First-principles data

With PBE, we obtain for NiMnCs2I6 (P-3m1) (uniaxial strain ε = -1.2% along [1-100]) (remark: doubtful) an average electron effective mass of 1.58 m₀.
Calculations on SiBr4 (P21/c) ((100) plane strained biaxially by +1%) with rev-vdW-DF2 yield an average electron effective mass of 0.62 m₀.
With PBE, we obtain for Al2YSc2N5 (R-3m) an average electron effective mass of 0.31 m₀.
With PBEsol, we obtain for an ultrathin sheet of SnGeSe4 (remark: doubtful: the gap is so narrow that the bands may be inverted) an average electron effective mass of 0.35 m₀.